Calculated properties

Task: estimate the HSE06+D3(BJ)-ATM result for Ga12Te9Se2S [P31m, #157] (remark: doubtful: it includes the strain energy of another functional's geometry).
Answer: ΔH_mix relative to Ga4Te3Se (P3m1) and Ga4Te3S (P3m1) -1.079 meV per atom